Simulation summary

r²SCAN+D3(BJ)-ATM gives the neutral point defect Fᵢ in F6 Mo1 Na2 (P3̄1m) (simulation box of 27 atoms) (remark: doubtful: the moment doesn't fit the electron count, so bands are partly filled on this k-mesh) a net spin moment of the cell of 2.787 μB and a largest spin moment on one atom of 1.232 μB.
LDA+U predicts that the point defect Cr_Li (site 1 of 2) in hexagonal LiO (P6₃/mmc) (substitution level 1/36) has a net spin moment of the cell of 2.998 μB and a largest spin moment on one atom of 2.499 μB.
rVV10 gives the neutral point defect Vac_Br in Br2 Ca1 Cl1 In1 (Cmcm) (simulation box of 30 atoms) a net spin moment of the cell of 1 μB and a largest spin moment on one atom of 0.101 μB.
AM05 gives the neutral point defect Vac_In (site 1 of 3) in ordered In₀.₃₇₅Ga₀.₆₂₅P₀.₈₇₅As₀.₁₂₅ (Pmm2) (simulation box of 32 atoms) (remark: doubtful) a net spin moment of the cell of 0.331 μB and a largest spin moment on one atom of 0.066 μB.
DFT-PBEsol predicts that the neutral point defect Ga_Cu in Cu1 Ga1 O4 Pd1 (Imma) (simulation box of 28 atoms) (remark: doubtful) has a net spin moment of the cell of 0.118 μB and a largest spin moment on one atom of 0.022 μB.
PBEsol+D3(BJ) predicts that the point defect Bi_Se (site 3 of 3) in Cu2 Se4 Si1 Zn1 (Pmn2₁) (substitution level 1/16) has a net spin moment of the cell of 0.939 μB and a largest spin moment on one atom of 0.139 μB.
DFT-PBEsol gives the point defect P_O (5-fold site) in Ca2 O4 Zr1 (Pbam) (substitution level 1/16) a net spin moment of the cell of 1 μB and a largest spin moment on one atom of 0.450 μB.
DFT-r2SCAN predicts that the neutral point defect Vac_F in Bi1 F1 S1 (P6₃mc) (simulation box of 24 atoms) (remark: doubtful: the moment doesn't fit the electron count, so bands are partly filled on this k-mesh) has a net spin moment of the cell of 0.889 μB and a largest spin moment on one atom of 0.206 μB.
DFT-HSE06 predicts that a neutral Ga-on-P antisite (next to 2 Ga and 2 In) in In6Ga2P3As5 (P1) (32-atom cell) (remark: doubtful) has a net spin moment of the cell of 0.500 μB and a largest spin moment on one atom of 0.076 μB.
MS0 predicts that the point defect Lu_La in Fe1 La2 Li1 O6 (R3̄) (substitution level 1/8) (remark: not the ground state) has a net spin moment of the cell of 12 μB and a largest spin moment on one atom of 2.361 μB.
DFT-PBEsol predicts that Ba1 Mn1 Se3 Zn1 (Cmcm) has a net spin moment of the cell of 30 μB and a largest spin moment on one atom of 4.428 μB.
r²SCAN+D3(BJ) predicts that As substituting for O (site 4 of 4) in La2ZnO4 (P-1) (1 in 16) has a net spin moment of the cell of 1 μB and a largest spin moment on one atom of 0.373 μB.
TASK gives the point defect Zr_Mg in antifluorite Mg₂Ge (substitution level 1/16) (remark: doubtful: the moment doesn't fit the electron count, so bands are partly filled on this k-mesh) a net spin moment of the cell of 1.778 μB and a largest spin moment on one atom of 0.704 μB.
optB88-vdW predicts that the point defect H_O in lithium niobate-type MgTiO₃ (substitution level 1/24) has a net spin moment of the cell of 0.998 μB and a largest spin moment on one atom of 0.667 μB.
AM05+U predicts that the point defect Ta_Ge in chalcopyrite ZnGeAs₂ (I4̄2d) (substitution level 1/8) has a net spin moment of the cell of 0.926 μB and a largest spin moment on one atom of 0.458 μB.
PBEsol+D3(BJ) gives the neutral point defect Vac_Sb (site 1 of 2) in Al3 As2 Sb1 (Pm) (simulation box of 48 atoms) a net spin moment of the cell of 0.997 μB and a largest spin moment on one atom of 0.096 μB.
DFT-r2SCAN gives Co substituting for Zn in chalcopyrite ZnGeP2 (I-42d) (1 in 8) a net spin moment of the cell of 3 μB and a largest spin moment on one atom of 2.103 μB.
mBEEF predicts that the point defect S_Cl (3-fold site) in Cl3 N1 Y2 (Pbcn) (substitution level 1/12) has a net spin moment of the cell of 1.001 μB and a largest spin moment on one atom of 0.520 μB.
DFT-r2SCAN gives the point defect Pb_Ga in Ba1 Ga1 O5 Ta1 (C2/c) (substitution level 1/4) a net spin moment of the cell of 1 μB and a largest spin moment on one atom of 0.174 μB.
DFT-r2SCAN predicts that Sb substituting for Pt in L12 Fe3Pt (Pm-3m) (1 in 8) (remark: doubtful) has a net spin moment of the cell of 70.21 μB.
PBEsol+D3(BJ) gives Cd substituting for B in CaB2N4H16 (C2/m) (1 in 6) a net spin moment of the cell of 1 μB and a largest spin moment on one atom of 0.119 μB.
DFT-HSE06 gives a neutral As interstitial in CsMg2Zn2As3 (Pmmm) (32-atom cell) (remark: doubtful) a net spin moment of the cell of 0.000 μB and a largest spin moment on one atom of 0.000 μB.
DFT-PBEsol predicts that the neutral point defect Vac_Fe in Ba1 F8 Fe2 (C2) (simulation box of 33 atoms) has a net spin moment of the cell of 2 μB and a largest spin moment on one atom of 3.845 μB.
rVV10 predicts that Cu substituting for Hg in HgO (C2/c) (1 in 18) (remark: doubtful: it relaxed to a cell whose proportions differ from the given one's by over 8%) has a net spin moment of the cell of 1 μB and a largest spin moment on one atom of 0.520 μB.
PBEsol+D3(BJ) gives the point defect Ge_Bi in demicheleite-(Cl) (BiSCl) (substitution level 1/8) a net spin moment of the cell of 1 μB and a largest spin moment on one atom of 0.171 μB.
DFT-PBEsol gives Sb substituting for Te (site 2 of 3) in Mg3Cd2ZnTe6 (P-4m2) (1 in 24) (remark: doubtful) a net spin moment of the cell of 1 μB and a largest spin moment on one atom of 0.274 μB.
DFT-r2SCAN predicts that a neutral Cd vacancy in Mg3CdSe4 (P-43m) (32-atom cell) has a net spin moment of the cell of 2 μB and a largest spin moment on one atom of 0.283 μB.
DFT-r2SCAN predicts that the neutral point defect Vac_Cu (site 2 of 2) in Ag1 Cu4 F8 (C2/m) (simulation box of 26 atoms) has a net spin moment of the cell of 6.827 μB and a largest spin moment on one atom of 0.783 μB.
r²SCAN+D3(BJ) predicts that F substituting for O in Ba2LaRuO6 (R-3) (1 in 18) (remark: not the ground state) has a net spin moment of the cell of 8 μB and a largest spin moment on one atom of 1.728 μB.
r²SCAN+D4 predicts that the neutral point defect Vac_Tl in F6 Fr2 Na1 Tl1 (Fm3̄m) (simulation box of 40 atoms) has a net spin moment of the cell of 3 μB.
HLE16 gives the neutral point defect Vac_Be (site 2 of 3) in Be3 Hg1 Te6 Zn2 (P3m1) (simulation box of 36 atoms) (remark: doubtful: the moment doesn't fit the electron count, so bands are partly filled on this k-mesh) a net spin moment of the cell of 1.559 μB and a largest spin moment on one atom of 0.220 μB.
optB88-vdW gives the point defect Re_Sr in O3 Sn1 Sr1 (Imma) (substitution level 1/8) (remark: doubtful: the moment doesn't fit the electron count, so bands are partly filled on this k-mesh) a net spin moment of the cell of 3.957 μB and a largest spin moment on one atom of 3.074 μB.